Simulation summary

At the PW91 level, alpha-tungsten(VI) oxide (P4/nmm, No. 129) (under uniaxial strain of +1.5% in the [001] direction) (remark: doubtful) shows a CBM effective mass of 0.24 m_e. As measured, unstrained WO3 (P21/c) has an electron mass of 0.9 m_e (298 K, approximate value).
According to rSCAN, CsCl-type MgLa has a ΔEf of -0.13 eV/atom. Experiment gives it a formation enthalpy of -24.3 kJ/mol (β-brass type, 292 K).
At the DFT (r2SCAN) level, IrNiSi2 (Pmn21) (+1.5% shear strain between [100] and [001]) shows a mean nearest-neighbour distance of 2.348 Å, a distance from iridium to the closest atom in its first coordination shell of 2.345 Å and a maximum first-shell bond length around iridium of 2.918 Å.
According to DFT (r2SCAN), a two-dimensional crystal of aluminium chloride (in-plane strain: +2%, biaxial) has an electron affinity (EA) of 2.14 eV.